{"formula": "Rb2NaRhI6", "sg": "P-3m1", "xc": "optB88-vdW", "remark": "doubtful", "mean electron mass [m_e]": 0.74}
{"formula": "orthorhombic Be2Cd2SeTe3", "sg": "Fmm2, no. 42", "xc": "PBEsol", "remark": "doubtful", "mean electron mass [m_e]": 0.14}
{"formula": "orthorhombic Hf2GeSiO8", "sg": "Cmm2, no. 35", "xc": "PBEsol", "mean electron mass [m_e]": 0.63}
{"formula": "rhombohedral Ti3Si4C7", "sg": "R3m, no. 160", "xc": "PBEsol", "remark": "doubtful", "mean electron mass [m_e]": 0.77}